Simulation summary

Q: What does a search for other structures (r2SCAN, from learned potentials' guesses) give for RuBa4O6 (space group I4/mmm, No. 139)?
A: The energy difference E(lowest other structure found) − E(crystal) is -11 meV atom⁻¹.

Q: What does a search for other structures (r2SCAN+rVV10, from learned potentials' guesses) give for Au2ZnSiS4 (space group P-42c, No. 112)?
A: The energy difference E(lowest other structure found) − E(crystal) is -88 meV atom⁻¹.

Task: estimate the a search for other structures (HSEsol, from learned potentials' guesses) result for SnInF5 (space group C2/c, No. 15).
Answer: energy difference E(lowest other structure found) − E(crystal) -17 meV atom⁻¹